Calculated properties

## amorphous InGaZnO4 cooled from the melt at 270 K/ps, Ga atom (bonded to 4 O at 1.79 to 1.90 Å), defect-free, melt-quenched sample 3
DFT-r2SCAN results
remark: such values missed their lab check; a learned potential made the glass; the sign means little, as η is near 1
quadrupole coupling C_Q of ⁷¹Ga: -17.1 MHz
field-gradient asymmetry η: 0.94